Ti2NCl (P-6m2), on the lattice of Ti2NBr
functional: WC
density of states within about 0.2 eV of the Fermi level: 0.706 states/eV per atom
mean Fermi velocity: 2.236 10⁵ m/s

hexagonal WReSe4 (No. 187), under an applied pressure of 3 GPa
functional: PBE+D3(BJ)
volume: 18.6 Å³/atom